- Ca2V3O8 [#12], temperature: 300, mass of: Ca, mass: 300.0: Boltzmann equation in r2SCAN+U, with Ca's mass set to 300 (remark: without scattering by spins) orientation-averaged phonon thermal conductivity at 300 K from the Boltzmann transport equation using r²SCAN+U and a modified mass for one element 4.41 W/(m·K), maximum directional κ_lat at T = 300 K from the phonon BTE with r²SCAN+U force constants and an artificial mass for one element 4.97 W/(m·K), lattice thermal conductivity along the least conductive direction at 300 K (BTE, r2SCAN+U, atomic mass of one element modified) 3.93 W/(m·K), r²SCAN+U Boltzmann-transport phonon thermal conductivity anisotropy factor (maximum/minimum) at 300 K with one element's atomic mass altered 1.27, mean lattice thermal conductivity κl at 300 K with all elements monoisotopic and one assigned a different mass (Boltzmann transport, r2SCAN with a Hubbard U) 4.48 W/(m·K), a-axis lattice thermal conductivity at 300 K (BTE, r2SCAN+U, atomic mass of one element modified) 4.48 W/(m·K)
- MgMo2O4 [#227], temperature: 300, grain: 50, mass of: Mg, mass: 139.0: Boltzmann equation in r2SCAN+U, with Mg's mass set to 139 (remark: without scattering by spins) orientation-averaged phonon thermal conductivity at 300 K from the Boltzmann transport equation using r²SCAN+U and a modified mass for one element 23.37 W/(m·K), maximum directional κ_lat at T = 300 K from the phonon BTE with r²SCAN+U force constants and an artificial mass for one element 23.37 W/(m·K), lattice thermal conductivity along the least conductive direction at 300 K (BTE, r2SCAN+U, atomic mass of one element modified) 23.37 W/(m·K), r²SCAN+U Boltzmann-transport phonon thermal conductivity anisotropy factor (maximum/minimum) at 300 K with one element's atomic mass altered 1.00, mean lattice thermal conductivity κl at 300 K with all elements monoisotopic and one assigned a different mass (Boltzmann transport, r2SCAN with a Hubbard U) 25.40 W/(m·K), a-axis lattice thermal conductivity at 300 K (BTE, r2SCAN+U, atomic mass of one element modified) 23.37 W/(m·K)
- KNaMnO2 [#12], temperature: 300, mass of: K, mass: 120.0: Boltzmann equation in r2SCAN+U, with K's mass set to 120 (remark: without scattering by spins) orientation-averaged phonon thermal conductivity at 300 K from the Boltzmann transport equation using r²SCAN+U and a modified mass for one element 3.17 W/(m·K), maximum directional κ_lat at T = 300 K from the phonon BTE with r²SCAN+U force constants and an artificial mass for one element 4.93 W/(m·K), lattice thermal conductivity along the least conductive direction at 300 K (BTE, r2SCAN+U, atomic mass of one element modified) 1.60 W/(m·K), r²SCAN+U Boltzmann-transport phonon thermal conductivity anisotropy factor (maximum/minimum) at 300 K with one element's atomic mass altered 3.08, mean lattice thermal conductivity κl at 300 K with all elements monoisotopic and one assigned a different mass (Boltzmann transport, r2SCAN with a Hubbard U) 3.19 W/(m·K), a-axis lattice thermal conductivity at 300 K (BTE, r2SCAN+U, atomic mass of one element modified) 4.70 W/(m·K)
- VB2O4 [#15], temperature: 300, mass of: V, mass: 16.0: Boltzmann equation in r2SCAN+U, with V's mass set to 16 (remark: without scattering by spins) orientation-averaged phonon thermal conductivity at 300 K from the Boltzmann transport equation using r²SCAN+U and a modified mass for one element 56.93 W/(m·K), maximum directional κ_lat at T = 300 K from the phonon BTE with r²SCAN+U force constants and an artificial mass for one element 78.09 W/(m·K), lattice thermal conductivity along the least conductive direction at 300 K (BTE, r2SCAN+U, atomic mass of one element modified) 43.31 W/(m·K), r²SCAN+U Boltzmann-transport phonon thermal conductivity anisotropy factor (maximum/minimum) at 300 K with one element's atomic mass altered 1.80, mean lattice thermal conductivity κl at 300 K with all elements monoisotopic and one assigned a different mass (Boltzmann transport, r2SCAN with a Hubbard U) 57.95 W/(m·K), a-axis lattice thermal conductivity at 300 K (BTE, r2SCAN+U, atomic mass of one element modified) 47.97 W/(m·K)